Task: estimate the r2SCAN meta-GGA result for the $\mathrm{V_{N}}$–$\mathrm{Be_{B}}$ center in h-BN (P6$_3$/mmc, No. 194) (at the experimental lattice parameters, charge state +2).
Answer: B Bader charge averaged over 2 atoms located 3.5 Å from the center of the defect 2.21 e, atoms-in-molecules (AIM) charge of one boron atom 3.6 Å from the defect's center 2.21 e, atoms-in-molecules (AIM) charge of one boron atom 3.8 Å from the defect's center 2.21 e and atoms-in-molecules (AIM) charge of one boron atom 4.1 Å from the defect's center 2.22 e

Q: What does r²SCAN+rVV10 give for a bilayer of boron phosphide on MoSSe (Se-Mo-S from the bottom) with its upper layer shifted 5/12 of the cell's long diagonal from AbA Ac stacking (sites lettered from the bottom, anions in capitals, strained to a common lattice, AbA Ba is at 1/3) (remark: not checked against measurements)?
A: The energy relative to AbA Ba stacking is 0.20 meV per unit cell, the spacing of the atomic planes bounding the van der Waals gap is 3.519 Å and the change in electrostatic potential from the bottom vacuum to the top vacuum is -616.9 mV.

Q: What does BEEF-vdW on rescaled rev-vdW-DF2 geometries give for subsurface interstitial B under the Al/Rh-terminated RhAl(110) surface (1.3 B atoms/nm², most stable site up to 2.15 Å deep) (remark: the same calculation in rev-vdW-DF2 missed its lab check on pure metals)?
A: The E$_{abs}$ = E(host + B) − E(host) − [E(BH$_3$, gas) − 3/2 E(H$_2$, gas)] is 0.68 eV and the energy difference ΔE with respect to B at the surface adsorption site is 0.77 eV.

Q: What does PBEsol at r²SCAN's lattice give for B on Al's site next to B on Al's site in wurtzite AlN (P63mc) (charge +1, C1 symmetry, local vibrational mode: the 2nd highest of 2)?
A: The vibrational frequency in the harmonic approximation is 971 1/cm.

Q: What does HSE06 hybrid DFT give for the $\mathrm{F_{O}}$–$\mathrm{B_{Si}}$ center in hafnon (HfSiO$_4$) (charge +1, spin 1/2, about Cs symmetry, nucleus: O with 1 B at 1.35 Å and 2 Hf at 2.19 to 2.31 Å, 2.41 Å from the atom with the most spin, mean of 2 alike)?
A: The ¹⁷O A$_{iso}$ is -4.44 MHz, the anisotropic ¹⁷O hyperfine coupling constant b (A∥ = a + 2b) is -12.5 MHz, the ¹⁷O quadrupolar coupling constant C$_Q$ is -3.39 MHz, the asymmetry parameter η is 0.51, the site spin magnetisation (Voronoi-cell integration) is 0.071 electrons and the s-orbital spin population in the atom's PAW sphere is 0.001 electrons.

Q: What does r2SCAN meta-GGA give for an In atom (bonded to 5 O and 1 H; to 5 O without the defect; 1.88 Å from the defect) at an O vacancy with one H 2.3 Å away (charge -1; as H on metal; the missing O was bonded to 1 Ga and 3 Zn; the metals nearest to the vacant site are Ga at 1.5 Å, Zn at 1.7 Å, Zn at 1.7 Å, Zn at 2.6 Å and In at 3.4 Å) in amorphous 1:3:6 indium-gallium-zinc oxide (remark: not checked against measurements; a learned potential made the glass; metals trap two of the electrons, and in HSE06 such forms are almost never as stable as charge +1; without the cell's charged background, about 0.2 eV higher per unit of positive charge; with the core hole its sign may differ)?
A: The initial-state ΔBE(In 1s) vs. the In mean in the defect-free film is -0.56 eV and the In 1s binding energy shift without final-state effects, relative to the same atom in the absence of the defect is -0.52 eV.

Task: estimate the G₀W₀@r²SCAN + r²SCAN relaxation energies result for a $\mathrm{B_{i}}$ center in MgZn$_3$Se$_4$ (P$\bar{4}$3m, No. 215) (alloy with ordered site occupancies) (remark: a lower state may be missing; an unsure finite-size correction; the host's gap may be too narrow; not converged with the cell's size; not checked against measurements).
Answer: transition level (3+/1+) above E$_v$ 1.19 eV

Task: estimate the r²SCAN-D4//ωB97X-D3(BJ) result for the pre-reactive complex for the protonolysis reaction ReF$_6$ + N$_2$H$_4$ → Re(NH$_2$NH)F$_5$ + HF in the gas phase (2S+1 = 2) (remark: not checked against measurements; spin-contaminated; strong spin-orbit coupling is left out).
Answer: relative enthalpy at 298 K (vs. separated reactants) -78.2 kJ mol⁻¹